First-principles data

Calculations on Sn4CdHgSe2Te4 (C2) with DFT-LDA yield a D(E) averaged from about 0.4 eV below to about 0.4 eV above EF of 0.334 states/eV per atom.
With r²SCAN+SOC, we obtain for hexagonal AlGa2N2P (No. 186) a D(E) averaged from about 0.4 eV below to about 0.4 eV above EF of 0.040 states/eV per atom.
Calculations on the Bi_Y defect in cubic YB6 (yttrium hexaboride) (No. 221) (1/8 substitution) with r²SCAN+SOC yield a D(E) averaged from about 0.4 eV below to about 0.4 eV above EF of 0.139 states/eV per atom.
With r²SCAN+SOC, we obtain for the Ta_Mo^{×} defect in trigonal MoTa2 (No. 164) (supercell size: 36 atoms) a D(E) averaged from about 0.4 eV below to about 0.4 eV above EF of 0.967 states/eV per atom.
With AM05, we obtain for the Pt_Pd defect (site 1 of 3) in monoclinic Pd4La3Ca3 (No. 5) (1/12 substitution) a D(E) averaged from about 0.4 eV below to about 0.4 eV above EF of 0.750 states/eV per atom.
Calculations on the As_Sb defect in trigonal AuZr3Hf3Sb2 (No. 157) (1/6 substitution) with r²SCAN yield a D(E) averaged from about 0.4 eV below to about 0.4 eV above EF of 0.578 states/eV per atom.
With HSE, we obtain for the Sr_Bi^{×} defect (site 1 of 3) in orthorhombic Bi3Sr5O (No. 69) (supercell size: 36 atoms) (remark: doubtful: the average over energy may be far from the value at the Fermi level itself, and can even change the other way) a D(E) averaged from about 0.4 eV below to about 0.4 eV above EF of 0.187 states/eV per atom.
With GGA-PBEsol, we obtain for WAlGe (I4mm) a D(E) averaged from about 0.4 eV below to about 0.4 eV above EF of 0.457 states/eV per atom and an enthalpy of mixing ΔH_mix from the I4/mmm end members WGe2 and WAl2 of -95.50 meV per atom.
With HSE, we obtain for Nb4W2Si3Ge (Amm2) a D(E) averaged from about 0.4 eV below to about 0.4 eV above EF of 0.449 states/eV per atom and an enthalpy of mixing ΔH_mix from the P4/mbm end members Nb2WSi2 and Nb2WGe2 of 0.117 meV per atom.
Calculations on the Pd_Au defect (site 1 of 2) in hexagonal Ag2Au (No. 189) (1/9 substitution) with revTPSS yield a D(E) averaged from about 0.4 eV below to about 0.4 eV above EF of 0.289 states/eV per atom.
With HSE, we obtain for the Co_Ru defect in tetragonal Zn2Ru2CaB (No. 123) (1/8 substitution) a D(E) averaged from about 0.4 eV below to about 0.4 eV above EF of 0.354 states/eV per atom.
With DFT-LDA, we obtain for trigonal Al3Cu2 (No. 164) a D(E) averaged from about 0.4 eV below to about 0.4 eV above EF of 0.274 states/eV per atom.
With r²SCAN, we obtain for Mn substituting for Co (site 1 of 2) in Co2Si (Pnma) (1 in 16) a D(E) averaged from about 0.4 eV below to about 0.4 eV above EF of 0.532 states/eV per atom, a degree of spin polarisation around EF of -22.48 %, a net magnetic moment of the simulation cell (spin only) of 15.12 Bohr magnetons and a largest atomic spin magnetic moment of 3.194 Bohr magnetons.
Calculations on the Mo_Pd^{×} defect in orthorhombic PdMo2Hf3 (No. 65) (supercell size: 24 atoms) with HSEsol yield a D(E) averaged from about 0.4 eV below to about 0.4 eV above EF of 0.888 states/eV per atom.
With HSE, we obtain for the Pt_Ru defect in monoclinic RuLaSi2 (No. 11) (1/8 substitution) a D(E) averaged from about 0.4 eV below to about 0.4 eV above EF of 0.283 states/eV per atom.
Calculations on Fe11Si (C2/m) with r²SCAN yield a D(E) averaged from about 0.4 eV below to about 0.4 eV above EF of 0.586 states/eV per atom, a degree of spin polarisation around EF of -40.44 % and a largest atomic spin magnetic moment of 2.805 Bohr magnetons.
With r²SCAN+SOC, we obtain for the Hf_Sc defect in tetragonal ScY4As5 (No. 87) (1/4 substitution) a D(E) averaged from about 0.4 eV below to about 0.4 eV above EF of 0.112 states/eV per atom.
Calculations on tetragonal LaMg2Si2 (No. 139) with HSE yield a D(E) averaged from about 0.4 eV below to about 0.4 eV above EF of 0.368 states/eV per atom.
With OFR2, we obtain for the Sr_Ru defect in modified-fluorite ruthenium(IV) oxide (1/8 substitution) a D(E) averaged from about 0.4 eV below to about 0.4 eV above EF of 0.623 states/eV per atom.
Calculations on the Mg_Ag defect (next to 9 Ag and 3 Ru) in trigonal Ag2CoRu (No. 164) (25% Mg substitution) with MS-PBEl yield a D(E) averaged from about 0.4 eV below to about 0.4 eV above EF of 0.730 states/eV per atom, a degree of spin polarisation around EF of -20.82 %, a net magnetic moment of the simulation cell (spin only) of 5.625 Bohr magnetons and a largest atomic spin magnetic moment of 2.002 Bohr magnetons.
With HSE, we obtain for the V_Cu^{×} defect (site 3 of 4) in orthorhombic InCu6Si (No. 25) (supercell size: 32 atoms) a D(E) averaged from about 0.4 eV below to about 0.4 eV above EF of 0.242 states/eV per atom.
Calculations on a substitutional vanadium impurity at the Al site (site 2 of 2) in D022 niobium trialuminide (1/27 substitution) with r²SCAN+rVV10 yield a D(E) averaged from about 0.4 eV below to about 0.4 eV above EF of 0.229 states/eV per atom, a degree of spin polarisation around EF of 36.31 %, a net magnetic moment of the simulation cell (spin only) of 1.802 Bohr magnetons and a largest atomic spin magnetic moment of 1.819 Bohr magnetons.
Calculations on the Pt_Fe^{×} defect in triclinic Ni5Pt4Fe4 (No. 2) (supercell size: 26 atoms) with r²SCAN yield a D(E) averaged from about 0.4 eV below to about 0.4 eV above EF of 0.627 states/eV per atom, a degree of spin polarisation around EF of -54.08 %, a net magnetic moment of the simulation cell (spin only) of 33.01 Bohr magnetons and a largest atomic spin magnetic moment of 3.319 Bohr magnetons.
Calculations on trigonal Pt2ZrS2Se4 (No. 156) with OFR2 yield a D(E) averaged from about 0.4 eV below to about 0.4 eV above EF of 0.148 states/eV per atom.
With optB88-vdW, we obtain for the Ir_Al defect in H-phase AlTi2C (1/8 substitution) a D(E) averaged from about 0.4 eV below to about 0.4 eV above EF of 0.542 states/eV per atom.
Calculations on the Si_Se defect in 1T-platinum diselenide (1/18 substitution) with rev-vdW-DF2 yield a D(E) averaged from about 0.4 eV below to about 0.4 eV above EF of 0.252 states/eV per atom.
With GGA-PBEsol, we obtain for Sc2TiZnN (P2/m) a D(E) averaged from about 0.4 eV below to about 0.4 eV above EF of 0.593 states/eV per atom.
Calculations on the V_Ga^{×} defect (next to 8 Al and 4 Ga) in monoclinic Al7Ga5 (No. 12) (supercell size: 36 atoms) with HSE yield a D(E) averaged from about 0.4 eV below to about 0.4 eV above EF of 0.361 states/eV per atom.
Calculations on hexagonal Nb3S4 (No. 176) with HSE yield a D(E) averaged from about 0.4 eV below to about 0.4 eV above EF of 0.311 states/eV per atom.
With r²SCAN, we obtain for the Ge_Ga defect (8-fold site) in orthorhombic Ga3PdPt4La2 (No. 21) (1/9 substitution) (remark: doubtful: the cells may differ in a second way, such as a distortion that only some of them made, so their differences needn't come from the stated change) a D(E) averaged from about 0.4 eV below to about 0.4 eV above EF of 0.433 states/eV per atom.
With GGA-PBEsol, we obtain for the O_i^{×} defect in tetragonal TiZr4HfSc2 (No. 123) (supercell size: 32 atoms) a D(E) averaged from about 0.4 eV below to about 0.4 eV above EF of 1.327 states/eV per atom.
With DFT-LDA, we obtain for trigonal Al5Ag (No. 164) a D(E) averaged from about 0.4 eV below to about 0.4 eV above EF of 0.377 states/eV per atom.